First-principles data

A (010)-oriented surface of CdZnSeTe (space group Cc, monoclinic) (film 17.2 angstroms in thickness) was studied in optB88-vdW (remark: doubtful: it includes the strain energy of another functional's geometry), where its surface energy γ equals 0.43 J/m2.
A (010)-oriented surface of Hg₂Zn₃Se₄Te (space group R3m, rhombohedral) (film 8.4 angstroms in thickness) was studied in PBEsol, where its calculated direct gap E_g,dir equals 1.021 eV.
Within PBEsol, a neutral P vacancy (next to 2 Al and 2 In) in In2Al3P2As3 (space group Cm) (30-atom cell) (remark: doubtful) is found to have a M_tot per cell of 0.229 Bohr magnetons and a largest atomic spin magnetic moment of 0.014 Bohr magnetons.
A (001)-oriented surface of Fe₃Co₂ (space group I4/mmm, tetragonal) (film 7.0 angstroms in thickness) was studied in PBEsol, where its work function equals 4.09 eV.
Within PET-OMat-S (machine-learned potential), SnGe₃ (space group R3̄, rhombohedral) is found to have a V/N of 24.5 A^3/atom.
monoclinic BaIrO₃ (space group C2/m, monoclinic) was studied in r2SCAN+rVV10 (remark: doubtful: it includes the strain energy of another functional's geometry), where its E_form equals -1.87 eV per atom.
Within PBEsol+DMFT, substitutional tantalum on the manganese site (TaMn) (site 1 of 2) in ZnMnSiO₅ (space group P1̄, triclinic) (substituted fraction x = 1/4) (remark: not the ground state) is found to have a highest long-lived on-site d-electron moment in the paramagnetic (PM) phase of 3.452 Bohr magnetons and a largest instantaneous d-electron local moment of 3.588 Bohr magnetons.
Substitutional boron on the silicon site (BSi) (site 2 of 11) in SnSi₁₅ (space group Pmm2, orthorhombic) (substituted fraction x = 1/30) was studied in HSE06, where its calculated largest E_g near the Fermi energy equals 0.578 eV and its calculated energy gap between occupied and unoccupied states equals 0.000 eV.
Within HSE06, YAgS₂ (space group P2/m, monoclinic) is found to have a V/N of 23.5 A^3/atom.
In substituting for Al (site 3 of 4) in Ag2Cu3Al2 (space group P3m1) (6.25% In) was studied in LDA, where its DOS within ~0.4 eV of E_F equals 0.257 states/eV per atom.
Rh₃Al₄ (space group C2/m, monoclinic) was studied in LDA, where its DOS within ~0.4 eV of E_F equals 0.428 states/eV per atom.
Within vdW-DF3-opt1, a 2D sheet of Hf₄TiSSe₉ (space group Cm, monoclinic) (thickness of 2 layers) is found to have an electron affinity χ of 5.48 eV.
A neutral Li interstitial in Na3Mg2BiO6 (space group C2/m) (36-atom cell) was studied in MS-PBEl, where its M_tot per cell equals 0.926 Bohr magnetons and its largest atomic spin magnetic moment equals 0.164 Bohr magnetons.
Within ωB97X, SnZrGe2O7 (space group C2) is found to have a calculated largest E_g near the Fermi energy of 8.732 eV and a calculated energy gap between occupied and unoccupied states of 8.732 eV.
Within PET-MAD-S 1.6 (machine-learned potential), the (110) surface of Sc5Ru4Rh (space group P4/mmm) (4.5 Å film) is found to have a surface energy γ of 2.00 J/m2.
HfTe (space group P6̄m2, hexagonal) was studied in HSE06, where its calculated E_g equals 0.00 eV.
Within SevenNet-0 (machine-learned potential), La₅NO₂Se₄ (space group C2/m, monoclinic) is found to have a bulk elastic modulus of 64 GPa.
A neutral zirconium-on-hafnium antisite (ZrHf) in Hf₃ZrC₄ (space group Pm3̄m, cubic) (64-atom host supercell) was studied in HSE06 (remark: doubtful: the k-mesh, or the interpolation on it, may be too coarse), where its DOS within ~0.4 eV of E_F equals 0.085 states/eV per atom.
Within r2SCAN-L, Bi substituting for P (site 1 of 4) in beta-ZnP2 (space group P21/c) (1 in 32) (remark: doubtful: it includes the strain energy of another functional's geometry) is found to have a substitution energy of 1.86 eV.
Within rev-vdW-DF2, Y3Au2Ag3 (space group P-62m) (remark: doubtful: it includes the strain energy of another functional's geometry) is found to have an E_form of -0.58 eV per atom.
Within r2SCAN, Pb substituting for Sb in ZrRhSb (space group F-43m) (25% Pb) (remark: doubtful) is found to have a M_tot per cell of 0.430 Bohr magnetons and a largest atomic spin magnetic moment of 0.070 Bohr magnetons.
Within rMS-RPBEl, Zr₃Ti₂Al₃ (space group C2, monoclinic) (remark: doubtful: it includes the strain energy of another functional's geometry) is found to have an E_form of -0.31 eV per atom.
Within HSE06, a (112̄0)-oriented surface of Rb₄PtAs₂ (space group R3̄m, rhombohedral) (film 14.5 angstroms in thickness) is found to have a calculated E_g of 0.00 eV.
Within vdW-DF2, substitutional zinc on the copper site (ZnCu) in Cu₂InAlS₄ (space group I4̄2m, tetragonal) (substituted fraction x = 1/8) is found to have a calculated energy gap between occupied and unoccupied states of 0.000 eV.
Within PBEsol, a neutral lanthanum vacancy defect (VLa) (next to 12 Cu, 1 La and 3 Zn) in La₃Cu₈Zn (space group P3m1, trigonal) (36-atom simulation cell, with respect to the elemental phases) (remark: doubtful: a reported test of magnetic order or of stability may not show what is said of it) is found to have an E_f of 1.65 eV.
Sr₂La₂O₅ (space group Cmce, orthorhombic) was studied in r2SCAN+D3(BJ)-ATM, where its electron effective mass equals 1.31 m_0.
Within HSEsol, SrCu₃ (space group C2/m, monoclinic) is found to have a DOS within ~0.4 eV of E_F of 0.357 states/eV per atom.
A (101)-oriented surface of MgZrN₂ (space group I4₁/amd, tetragonal) (film 4.0 angstroms in thickness) was studied in r2SCAN, where its ⟨d_NN⟩ equals 2.086 Å, its slab thickness between the outermost nuclei equals 2.954 Å and its shortest interatomic distance d_min equals 2.066 Å.
A (100)-oriented surface of HfSi₂C₃ (space group Imm2, orthorhombic) (film 6.4 angstroms in thickness) was studied in r2SCAN+D3(BJ), where its electron affinity χ equals 3.26 eV.
Within r2SCAN, Cu2RhTi3 (space group P4/mmm) is found to have a DOS within ~0.4 eV of E_F of 0.946 states/eV per atom, an electron spin polarization in an energy window around E_F of 1.02 % and a largest atomic spin magnetic moment of 0.749 Bohr magnetons.
A (010)-oriented surface of In₃GaP₃Sb (space group Amm2, orthorhombic) (film 16.7 angstroms in thickness) was studied in HSE06, where its surface energy γ equals 0.71 J/m2.
Within r2SCAN, Al₄SnSiTe₂ (space group I4̄, tetragonal) is found to have a hole effective mass m_h* harmonically averaged over directions of 0.244 m_0, a Hill shear modulus of 29.59 GPa, an E_VRH of 74.66 GPa, a formation energy referenced to the I4̄2d phases of Al₂SiTe and Al₂SnTe of 7.976 meV atom⁻¹, a ν (Hill average) of 0.262 and a polycrystalline longitudinal sound velocity of 4.949 km s⁻¹.